According to HSE06 ΔSCF on r2SCAN geometries, amorphous indium-zinc oxide (2:1 In:Zn) (defect-free quenched configuration #7) (remark: such values missed their lab check; a learned potential made the glass) has a change in the mean O 1s − In 3d binding energy difference relative to crystalline In2O3 of -0.12 eV and a change in the mean O 1s − Zn 2p binding energy difference relative to crystalline ZnO of -0.45 eV.

According to HSE06 ΔSCF on r2SCAN geometries, amorphous indium-gallium oxide (1:1 In:Ga) (defect-free quenched configuration #7) (remark: such values missed their lab check; a learned potential made the glass) has a change in the mean O 1s − In 3d binding energy difference relative to crystalline In2O3 of 0.10 eV and a Δ[EB(O 1s) − EB(Ga 2p)] (mean binding energies, relative to crystalline β-Ga2O3) of -0.33 eV.